Simulation summary

[PBEsol on r²SCAN geometries] W(001)/orthorhombic Hf₀.₅Zr₀.₅O₂/W(001) stack, interstitial H (1.5 Å into the orthorhombic Hf0.5Zr0.5O2 from the electrode's outer plane that the polarization points away from; nearest its centre are H at 0.0 Å, W at 1.8 Å and Zr at 2.1 Å) in a stack (remark: atoms' shifts narrowly missed their lab check; one small model of the interface): initial-state W 4f binding-energy shift caused by the defect (one atom 2.8 Å from the defect's centre) = 0.07 eV, initial-state O 1s binding-energy shift caused by the defect (one atom 3.1 Å from the defect's centre) = -0.02 eV, initial-state O 1s binding-energy shift caused by the defect (one atom 3.3 Å from the defect's centre) = 0.02 eV, initial-state W 4f binding-energy shift caused by the defect (one atom 3.4 Å from the defect's centre) = -0.03 eV, initial-state W 4f binding-energy shift caused by the defect (one atom 3.5 Å from the defect's centre, the lower in value of 2 sorts there) = -0.03 eV, initial-state W 4f binding-energy shift caused by the defect (one atom 3.5 Å from the defect's centre, the higher in value of 2 sorts there) = 0.04 eV